First-principles data

We ran TASK on O vacancy in the vicinity of the a-InGa3Zn2O8/a-Al2O3 interface (1.9 Å from interface 2 in a-Al2O3, coordinated by 2 Al) (remark: one site in one model; one charge is only metastable; not converged with the cell's size; a lower structure may be missing; the same calculation in HSE06 missed its lab check) and found that its transition level above valence band of amorphous InGa3Zn2O8 (+2/+1) is 3.97 eV and its transition level above valence band of amorphous InGa3Zn2O8 (+2/0) is 3.33 eV.